Simulation summary

Compound & Space group & Functional & Energy of mixing from CdHg3Se3Te and CdHg3S3Te in the R3m structure [meV/atom] \\
\hline
CdHg$_3$SSe$_2$Te & Cm & r2SCAN+SOC & 2.048 \\